Computed values

According to DFT (r2SCAN), cubic intermetallic TiCuAuAl (F-43m) has a ΔEf of -0.38 eV per atom.

According to r2SCAN+rVV10, monoclinic NbNi2Se2Te (P21/m) has a ΔEf of -0.55 eV per atom.

At the DFT (r2SCAN) level, HoB12 (Fm-3m) shows a ΔEf of -0.28 eV per atom.

At the r2SCAN+rVV10 level, Rb2TaOCl5 (I4mm) shows a ΔEf of -2.20 eV per atom.

At the r2SCAN+rVV10 level, orthorhombic AgBr2ClLi2 (Cmc21) shows a ΔEf of -1.37 eV per atom.

At the DFT (r2SCAN) level, tetragonal intermetallic Sr2AgIn12 (P4/nbm) shows a ΔEf of -0.29 eV per atom.

At the r2SCAN+rVV10 level, monoclinic barium strontium aluminum antimonide Ba2SrAl2Sb4 (C2/m) shows a ΔEf of -0.92 eV per atom.

At the DFT (r2SCAN) level, Ta3CuAl2C (Fd-3m) shows a ΔEf of -0.53 eV per atom.

According to DFT (r2SCAN), tetragonal intermetallic SrY2In2 (P4/mbm) has a ΔEf of -0.45 eV per atom.

At the DFT (r2SCAN) level, tetragonal lanthanum ruthenium rhodium silicide La2Ru3RhSi4 (P-4m2) shows a ΔEf of -1.00 eV per atom.

At the DFT (r2SCAN) level, trigonal HfO6TeZn (P-31c) shows a ΔEf of -1.99 eV per atom.

At the DFT (r2SCAN) level, Ta4NiP (P4/mcc) shows a ΔEf of -0.50 eV per atom.

According to DFT (r2SCAN), orthorhombic intermetallic BaMg2Pt (Cmcm) has a ΔEf of -0.62 eV per atom.

At the r2SCAN+rVV10 level, tetragonal lanthanum manganese antimonide LaMnSb2 (P4/nmm) shows a ΔEf of -0.86 eV per atom.

According to DFT (r2SCAN), orthorhombic intermetallic V2FeGa (Ama2) has a ΔEf of -0.18 eV per atom.

At the DFT (r2SCAN) level, monoclinic BaClF4Tl (C2/m) shows a ΔEf of -2.66 eV per atom.